Computed values

Formula	Case	Theory	Remark	¹⁷O quadrupole coupling constant (C_Q) [MHz]
amorphous InGaZnO4 (cooled at 3 K/ps)	O atom (bonded to 2 In and 2 Ga; to 1 In and 2 Ga without the defect; 3.53 Å from the defect) at an O vacancy (charge +2; the missing O was bonded to 2 In, 1 Ga and 1 Zn; nearest metals In at 2.0 Å, Zn at 2.1 Å, Ga at 2.3 Å, In at 2.8 Å and In at 2.8 Å)	HSE06 on r²SCAN geometries	such values missed their lab check; a learned potential made the glass; includes a lasting rearrangement of the glass	-2.52